Computed values

crystal  symmetry  system  functional  remark  result
MgZnO2  Pmn21  -2.4% uniaxial strain along [001], other dimensions held  PET-MAD-S 1.6 (machine-learned potential)  without LO-TO splitting  highest zone-center phonon frequency 646 cm-1
hexagonal HgLi5  P-6m2  -  r2SCAN meta-GGA  -  volume 21 Å³/atom